Formula; System; Theory; Remark; Vacancy-hop activation energy relative to Ru self-diffusion (migration barrier difference minus binding energy) [eV]
Zr_Ru substitutional defect in amorphous Ru80P20; site-averaged; r2SCAN; "this method missed its lab check; a learned potential made the glass; other atoms move most in some hops; some hops end in hardly any well; only 2 sites gave a value; sites were chosen for an easy hop of the host's atom"; -0.96